Calculated properties

formula; space group; case; theory; result
rhombohedral CsBeBr₃; R3m; -; r²SCAN+rVV10; cell volume per atom 32.9 Å³/atom
hexagonal HfZnGa; P-6m2; -; PBEsol; cell volume per atom 16.3 Å³/atom
monoclinic Hg₂P₃Cl; C2/c; gap: own, wavelength: 1550, thickness: 500; r2SCAN; theoretical Kane energy at the minimum direct band gap 0.68 eV
cubic Zn₂Si₃O₈; P4₃32; -; G0W0 from r²SCAN, with spin-orbit coupling where it matters, at 300 K; hole DOS effective mass (G0W0) 9.56 m_0
AgAlO2; P63/mmc; -; r2SCAN; "ρ 6.29 g/cc; formation energy ΔEcp relative to the most competing phases -59 meV/atom; cohesion energy 5.22 eV/atom"
double perovskite Ca₂AlNbO₆; -; -; r2SCAN; "ρ 4.44 g/cc; formation energy ΔEcp relative to the most competing phases -26 meV/atom; cohesion energy 6.41 eV/atom"
B2 ScIr; Pm-3m; -; r2SCAN; ρph(300 K) along the best-conducting direction (r2SCAN) 3.20 micro-ohm cm
monoclinic AgZnInTe₃; Cm; -; r²SCAN+rVV10; "highest Γ-point phonon frequency without LO–TO splitting 189 1/cm; frequency of the most intense IR-active mode 172 1/cm; ratio of strongest-line to total infrared intensity (I_max/I_tot) 22 %; integrated molar absorption coefficient of the strongest IR line 157 km/mol per formula unit; total integrated infrared absorption intensity per unit volume 3.73 km/mol per Å³"
tetragonal Cs₂ZnSnTe₄; I-42m; -; HSE06; theoretical band gap 1.54 eV
BaNiAl4; Cmcm; -; r2SCAN; net magnetic moment μ 0.00 μB/atom
(1 1 0)-oriented monoclinic Ba₂GeP₂ surface; P2₁/c; -; r2SCAN; specific surface energy 0.55 J m⁻²
R-Nb₂O₅; -; -; r²SCAN0; net magnetic moment μ 0.00 μB/atom